Compound & System & Method & Remark & Result \\
\hline
unsupported 6-cation-layer (111) slab cleaved from ferroelectric o-ZrO2 (Pca21) & polar direction c, 1×2 lateral cell, positive face capped with 2 OH⁻ and negative face with 2 H⁺, 2 Y atoms on the Zr sublattice and 1 vacant O site per 92 Å² cell, dopants confined to the outermost cation layer of the negative-polarity face & r2SCAN+rVV10 & not checked against measurements; includes a lasting rearrangement of the host & solution energy (taking up bixbyite Y2O3 and giving off monoclinic ZrO2) -0.617 eV per Y \\
isolated slab with 6 metal-atom layers built from bulk P42/nmc Hf0.5Zr0.5O2 in the (101) orientation & indexed on a 3.6 × 3.6 × 5.2 Å cell, Hf and Zr in alternate planes, bare, doped with 1 Y for Hf and 1 interstitial H per 45 Å² cell, dopants in the outermost cation layer & PBEsol on r2SCAN+rVV10 geometries & not checked against measurements & solution energy (taking up bixbyite Y2O3 and H2O and giving off monoclinic HfO2) -1.821 eV per Y; change on doping in the vacuum-level step (face near the dopants minus far face) -1.29 eV \\
unsupported 6-cation-layer (111) slab cleaved from ferroelectric o-HfO2 (Pca21) & P along c, +P face capped with 1 OH⁻ and −P face with 1 H⁺, 2 Y substituting Hf plus 1 O vacancy per 45 Å² cell, dopants in the top cation layer of the +P face & r2SCAN on r2SCAN+rVV10 geometries & not checked against measurements; includes a lasting rearrangement of the host & solution energy (taking up bixbyite Y2O3 and giving off monoclinic HfO2) -0.897 eV per Y \\